DFT results

the (10-10) YRh3 surface (P63/mmc) was studied in r2SCAN meta-GGA, where its vacuum work function equals 3.66 eV. the (0 0 1) CaRhIn4 surface (Pmma) was studied in r2SCAN meta-GGA, where its vacuum work function equals 3.47 eV. Within r2SCAN meta-GGA, the (0 0 1) BaMg10Ag2 surface (Fmmm) is found to have a vacuum work function of 2.69 eV. Within r2SCAN+rVV10, the (10-12) SrIn2 surface (P63/mmc) is found to have a vacuum work function of 3.20 eV. the (10-13) Pd2InGa surface (P63/mmc) was studied in r2SCAN meta-GGA, where its vacuum work function equals 4.51 eV. the (1 0 0) LaCoNiAs2 surface (P4/nmm) (NSP calculation) was studied in r2SCAN meta-GGA, where its vacuum work function equals 3.93 eV. Within r2SCAN meta-GGA, the (11-20) surface of TaCo3Ga2 (P-3m1) is found to have a vacuum work function of 4.66 eV. Within r2SCAN meta-GGA, the (20-25) Ta2Nb3Mo2 surface (R-3m) is found to have a vacuum work function of 3.86 eV. Within r2SCAN meta-GGA, the (0 1 0) W3B surface (Cmcm) is found to have a vacuum work function of 4.75 eV. the (11-22) Ru2B3 surface (P63/mmc) was studied in r2SCAN meta-GGA, where its vacuum work function equals 4.69 eV. the (10-11) Li2Ca2Cu15 surface (R-3m) was studied in r2SCAN meta-GGA, where its vacuum work function equals 3.66 eV. the (1 1 0) Zr5Te4 surface (I4/m) was studied in r2SCAN meta-GGA, where its vacuum work function equals 3.57 eV. the (1 1 -2) Cu4AuAl surface (C2/m) was studied in r2SCAN meta-GGA, where its vacuum work function equals 4.87 eV. The (0001) surface of Sc3Zr2In3 (P63/mcm) was studied in r2SCAN meta-GGA, where its vacuum work function equals 3.53 eV. Within r2SCAN meta-GGA, the (1 1 -1) PdPtSi2 surface (P21/m) is found to have a vacuum work function of 4.85 eV. Within r2SCAN meta-GGA, the (110) surface of Tc5Si3 (I4/mcm) is found to have a vacuum work function of 4.86 eV. the (5 1 -1) Tc2PdPt8 surface (C2/m) was studied in r2SCAN meta-GGA, where its vacuum work function equals 5.44 eV. Within r2SCAN meta-GGA, the (1 1 0) Ca3YZn4 surface (P4/mmm) is found to have a vacuum work function of 3.21 eV. the (0 0 1) Ca2La2In2N surface (I41/amd) was studied in r2SCAN meta-GGA, where its vacuum work function equals 3.02 eV. In experiments on SrRuO3 (perovskite, Pnma), the work function is 5.2 eV. Within r2SCAN meta-GGA, the (1 2 0) SrRuO3 surface (Pnma) is found to have a vacuum work function of 4.24 eV. Within r2SCAN+rVV10, the (1 1 0) In3SbSe2 surface (I4/mmm) is found to have a vacuum work function of 4.24 eV. Within r2SCAN meta-GGA, the (1 0 0) Y4IrTe surface (Pnma) is found to have a vacuum work function of 2.81 eV. Within r2SCAN+rVV10, the (1 1 0) HfMoSi surface (Pnma) is found to have a vacuum work function of 4.02 eV. Within r2SCAN meta-GGA, the (1 0 0) Ni2InO4 surface (Fd-3m) is found to have a vacuum work function of 5.32 eV.